Calculated properties

EAM (force field) predicts that TiPd2 (space group I4/mmm) (+1% uniaxial strain along [100]) has a strain energy Es of 0.022 meV/atom and a longitudinal stress in uniaxial tension (+) or compression (−) of 0.055 GPa. PET-OMat-S (machine-learned potential) gives cubic Ba2IrNiO6 (space group Fm-3m) (+2% biaxial strain in the (001) plane) a strain energy Es of 6.599 meV/atom and a mean in-plane stress (negative in compression) of 3.617 GPa. vdW-DF3-opt1 predicts that coesite (silicon(IV) oxide) (+1% biaxial strain in the (010) plane, other dimensions held) has a strain energy Es of 1.685 meV/atom and a mean in-plane stress (negative in compression) of 2.499 GPa. r2SCAN gives BaRhO6I (space group P312) (+6.75% shear strain between [11-20] and [0001]) a strain energy Es of 6.961 meV/atom and a shear stress of 2.026 GPa. rev-vdW-DF2 gives 2H-molybdenum(IV) telluride (-2% biaxial strain in the (0001) plane) a strain energy Es of 10.20 meV/atom and a mean in-plane stress (negative in compression) of -3.247 GPa. AM05 predicts that MgBi2O6 (space group P42/mnm) (+0.5% biaxial strain in the (001) plane) has a strain energy Es of 0.286 meV/atom and a mean in-plane stress (negative in compression) of 0.992 GPa. r2SCAN gives hexagonal ordered Si0.5Sn0.5 (space group P-6m2) (+1% biaxial strain in the (0001) plane) a strain energy Es of 2.610 meV/atom and a mean in-plane stress (negative in compression) of 1.520 GPa. SOGGA predicts that monoclinic KRbLaYTe4 (space group P2/m) (-1.6% biaxial strain in the (001) plane) has a strain energy Es of 3.224 meV/atom and a mean in-plane stress (negative in compression) of -0.874 GPa. optPBE-vdW predicts that tetragonal CdSiBi2 (space group I-42d) (+2% uniaxial strain along [100]) has a strain energy Es of 1.151 meV/atom and a longitudinal stress in uniaxial tension (+) or compression (−) of 0.549 GPa. PET-OMAD-S (machine-learned potential) predicts that BaTeSe2 (space group P4mm) (+1% biaxial strain in the (001) plane) has a strain energy Es of 2.209 meV/atom and a mean in-plane stress (negative in compression) of 1.125 GPa. r2SCAN predicts that hexagonal NaGeSb (space group P6_3mc) (+2% biaxial strain in the (0001) plane) has a strain energy Es of 5.430 meV/atom and a mean in-plane stress (negative in compression) of 1.484 GPa. r2SCAN gives InGaN2 (space group P-4m2) (-1% biaxial strain in the (100) plane) a strain energy Es of 2.825 meV/atom and a mean in-plane stress (negative in compression) of -3.305 GPa. optB88-vdW gives monoclinic CuSn2GaO4 (space group C2/m) (+3% uniaxial strain along [001], other dimensions held) a strain energy Es of 7.664 meV/atom and a longitudinal stress in uniaxial tension (+) or compression (−) of 5.272 GPa. LDA gives monoclinic AlIn3P3Sb (space group Pm) (+2.4% uniaxial strain along [100], other dimensions held) a strain energy Es of 4.279 meV/atom and a longitudinal stress in uniaxial tension (+) or compression (−) of 2.175 GPa. r2SCAN predicts that rhombohedral Na2LiAg3C6 (space group R32) (+2.25% uniaxial strain along [11-20], other dimensions held) has a strain energy Es of 0.798 meV/atom and a longitudinal stress in uniaxial tension (+) or compression (−) of 0.573 GPa. r2SCAN gives tetragonal TaRu3Ge2 (space group P4/mmm) (+1.6% uniaxial strain along [001], other dimensions held) (remark: doubtful) a strain energy Es of 4.321 meV/atom.